Simulation summary

| Crystal | System | Theory | Remark | Initial-state O 1s binding energy relative to the average for oxygen in the defect-free film [eV] | Initial-state O 1s core-level binding energy shift relative to the same atom in the defect-free structure [eV] |
|---|---|---|---|---|---|
| a-InGaO (In:Ga = 1:2) | O atom (bonded to 2 In and 2 Ga; 3.23 Å from the defect) at an O vacancy (charge 0; the missing O was bonded to 1 In and 3 Ga; nearest metals In at 1.8 Å, Ga at 1.9 Å, Ga at 2.3 Å, Ga at 2.3 Å and Ga at 3.2 Å) | DFT (r2SCAN) | not checked against measurements; a learned potential made the glass; with the core hole its sign may differ | 0.57 | -0.03 |
| a-InGaZnO4 (cooling rate 3 K/ps) | O atom (bonded to 1 In and 3 Zn; 3.90 Å from the defect) at an O vacancy holding one H (charge +1; as H on metal; the missing O was bonded to 3 In and 1 Zn; nearest metals In at 2.1 Å, In at 2.1 Å, In at 2.5 Å, Zn at 2.7 Å and Ga at 3.1 Å) | DFT (r2SCAN) | not checked against measurements; a learned potential made the glass; without the cell's charged background, about 0.2 eV higher per unit of positive charge; with the core hole its sign may differ | 0.12 | 0.17 |
| In-Ga-Zn oxide (amorphous, 1:1:2 metal atomic ratio) | O atom (bonded to 1 In and 3 Zn; 2.19 Å from the defect) at an O vacancy (charge 0; the missing O was bonded to 2 In and 2 Zn; nearest metals Zn at 1.7 Å, In at 2.2 Å, In at 2.6 Å, Zn at 3.0 Å and Ga at 3.1 Å) | DFT (r2SCAN) | not checked against measurements; a learned potential made the glass; with the core hole its sign may differ | 0.10 | 0.34 |
| In-Ga-Zn oxide (amorphous, 3:1:2 metal atomic ratio) | O atom (bonded to 3 In; 3.81 Å from the defect) at an O vacancy (charge 0; the missing O was bonded to 3 In; nearest metals In at 1.8 Å, In at 1.8 Å, In at 2.1 Å, Ga at 3.6 Å and Zn at 3.7 Å) | DFT (r2SCAN) | not checked against measurements; a learned potential made the glass; with the core hole its sign may differ | -0.42 | 0.02 |
| In-Ga-Zn oxide (amorphous, 1:1:4 metal atomic ratio) | O atom (bonded to 1 In and 2 Ga; 2.98 Å from the defect) at an O vacancy (charge 0; the missing O was bonded to 1 Ga and 2 Zn; nearest metals Zn at 1.5 Å, Ga at 1.6 Å, Zn at 1.8 Å, Zn at 3.4 Å and In at 3.6 Å) | DFT (r2SCAN) | not checked against measurements; a learned potential made the glass; with the core hole its sign may differ | -0.21 | -0.10 |
| In-Ga-Zn oxide (amorphous, 1:4:1 metal atomic ratio) | O atom (bonded to 2 In and 2 Ga; 2.46 Å from the defect) at an O vacancy holding two H (charge +2; as one H on metal and a hydroxyl; the missing O was bonded to 1 In and 2 Ga; nearest metals Ga at 1.6 Å, Ga at 2.0 Å, In at 2.6 Å, Ga at 3.2 Å and Ga at 3.3 Å) | DFT (r2SCAN) | not checked against measurements; a learned potential made the glass; without the cell's charged background, about 0.2 eV higher per unit of positive charge; with the core hole its sign may differ | -0.10 | 0.15 |
| a-InGaO (In:Ga = 1:1) | O atom (bonded to 1 In and 2 Ga; 3.72 Å from the defect) at interstitial H (charge -1; as a hydroxyl; nearest metals Ga at 2.5 Å, In at 2.6 Å, Ga at 2.8 Å, In at 3.2 Å and In at 3.3 Å) | DFT (r2SCAN) | not checked against measurements; a learned potential made the glass; metals trap two of the electrons, and in HSE06 such forms are almost never as stable as charge +1; without the cell's charged background, about 0.2 eV higher per unit of positive charge; with the core hole its sign may differ | 0.78 | 0.00 |
| In-Ga-Zn oxide (amorphous, 3:2:1 metal atomic ratio) | O atom (bonded to 3 In and 1 Zn; 3.76 Å from the defect) at interstitial H (charge -1; as a hydroxyl; nearest metals Ga at 2.3 Å, Zn at 2.5 Å, Ga at 2.6 Å, In at 2.8 Å and In at 2.8 Å) | DFT (r2SCAN) | not checked against measurements; a learned potential made the glass; metals trap two of the electrons, and in HSE06 such forms are almost never as stable as charge +1; includes a lasting rearrangement of the glass; without the cell's charged background, about 0.2 eV higher per unit of positive charge; with the core hole its sign may differ | 0.30 | -0.11 |
| a-InGaO (In:Ga = 3:1) | O atom (bonded to 2 In and 1 Ga; 2.48 Å from the defect) at interstitial H (charge -1; as H on metal; nearest metals Ga at 1.7 Å, In at 1.7 Å, Ga at 2.6 Å, In at 2.9 Å and In at 3.4 Å) | DFT (r2SCAN) | not checked against measurements; a learned potential made the glass; usually not the lowest form at this charge; includes a lasting rearrangement of the glass; without the cell's charged background, about 0.2 eV higher per unit of positive charge; with the core hole its sign may differ | -0.40 | -0.28 |
| amorphous In-Ga-Zn oxide (In:Ga:Zn = 4:1:1) | O atom (bonded to 2 In and 1 Ga; 3.87 Å from the defect) at an O vacancy (charge +2; the missing O was bonded to 4 In; nearest metals In at 2.2 Å, In at 2.2 Å, In at 2.7 Å, In at 3.4 Å and In at 3.7 Å) | DFT (r2SCAN) | not checked against measurements; a learned potential made the glass; includes a lasting rearrangement of the glass; without the cell's charged background, about 0.2 eV higher per unit of positive charge; with the core hole its sign may differ | -0.36 | -0.12 |
| In-Ga-Zn oxide (amorphous, 10:1:1 metal atomic ratio) | O atom (bonded to 3 In and 1 Zn; 3.43 Å from the defect) at interstitial H (charge -1; as H on metal; nearest metals In at 1.9 Å, In at 1.9 Å, In at 2.4 Å, Zn at 2.7 Å and In at 3.0 Å) | DFT (r2SCAN) | not checked against measurements; a learned potential made the glass; usually not the lowest form at this charge; without the cell's charged background, about 0.2 eV higher per unit of positive charge; with the core hole its sign may differ | -0.27 | 0.05 |
| a-GaZnO (Ga:Zn = 1:2) | O atom (bonded to 3 Zn; to 4 Zn without the defect; 3.41 Å from the defect) at an O vacancy holding one H (charge +1; as H on metal; the missing O was bonded to 1 Ga and 3 Zn; nearest metals Ga at 1.8 Å, Zn at 1.9 Å, Zn at 2.4 Å, Zn at 3.0 Å and Zn at 3.2 Å) | DFT (r2SCAN) | not checked against measurements; a learned potential made the glass; without the cell's charged background, about 0.2 eV higher per unit of positive charge; with the core hole its sign may differ | -0.52 | -0.17 |